compound, symmetry, method, mean distance from Y to its 5 nearest neighbours [Å]
Ga2InN6Sc2Y, Amm2, DFT (r2SCAN), 2.246